Calculated properties

Task: estimate the PBE0-D3(BJ) on r2SCAN+rVV10 geometries result for one N2 molecule in glassy LaAlO$_{3}$ (at one cell's bottleneck, in a ring of 2 Al, 2 La and 4 O atoms, centred 1.54 Å from the nearest atom of the undisturbed glass, closest contact N to O 2.32 Å) (remark: not checked against measurements; a learned potential made the glass; bonds of the glass change; a lower path may be missing).
Answer: energy barrier for permeation from the gas phase to the highest saddle point on the most favourable path through the glass 3.22 eV and E$_{a}$ for diffusion (highest transition state on the easiest route through the glass vs. the most stable site) 2.60 eV